- polar o-phase (Pca21) Hf₀.₅Zr₀.₅O₂ (001) film with 6 layers of metal ions and vacuum on both sides, polar axis c, Hf and Zr in alternate planes, 1×2 cell, with 2 × (OH⁻ added on the positive face and H⁺ added on the negative face), doped with 1 Si for Hf per 53 Å² cell, dopants in the outermost cation layer at the polarization's positive face: r2SCAN+rVV10 (remark: this method missed its lab check; the doped film is only metastable with the dopants in the middle) segregation energy from the film's middle (negative if favorable) -1.275 eV per Si
- unsupported (-111) nanosheet comprising 6 cationic layers of m-HfO₂ (P21/c), 2×1 cell, bare, doped with 1 Si for Hf per 87 Å² cell, dopants in the second cation layer: PBEsol on r2SCAN+rVV10 geometries (remark: the same calculation in r2SCAN+rVV10 missed its lab check) segregation energy from the film's middle (negative if favorable) -0.206 eV per Si